{"compound": "ZnInGaO4 (IGZO)", "space_group": "#160", "system": "gold substitutional on gallium (AuGa), ordered supercell, charge state 0, 1E+20 defects/cc, isotropic average", "method": "r2SCAN + T-matrix and Boltzmann transport", "remark": "this method missed its lab check; the real, disordered material conducts heat much less well", "lattice thermal conductivity κL at 200 K [W/(m K)]": 26.5, "lattice thermal conductivity κL at 400 K [W/(m K)]": 13.0, "lattice thermal conductivity κL at 600 K [W/(m K)]": 8.83}
{"compound": "Ge (germanium)", "system": "substitutional palladium impurity (PdGe), uncharged defects, concentration 1×10^20 cm^-3", "method": "PBEsol (partly with r2SCAN force constants) + T-matrix and Boltzmann transport", "remark": "the same calculation in r2SCAN missed its lab check; the change in the bonds probably reaches beyond the atoms calculated; rough, as its electronic state depends on the k-points; the host's gap nearly or wholly closes in this functional; rough, as an atom is too loosely held to be harmonic; the force constants are rough", "lattice thermal conductivity κL at 200 K [W/(m K)]": 17.9, "lattice thermal conductivity κL at 400 K [W/(m K)]": 12.5, "lattice thermal conductivity κL at 600 K [W/(m K)]": 9.57}